First-principles data

Q: What does Boltzmann equation in r2SCAN give for monoclinic YTa₃O₉ (P2₁/m)?
A: The share of the lattice thermal conductivity that is tunnelling between modes at 300 K by the Boltzmann equation in r2SCAN is 10.27 %, the ratio of the best direction's lattice thermal conductivity to the worst's at 300 K by the Boltzmann equation in r2SCAN is 1.88, the lattice thermal conductivity in r2SCAN at 300 K in the worst direction is 4.37 W/(m K), the mean width of the phonons, as a share of their frequency, at 300 K by the Boltzmann equation in r2SCAN is 2.30 % and the mean lattice thermal conductivity at 300 K by the Boltzmann equation in r2SCAN is 5.80 W/(m K).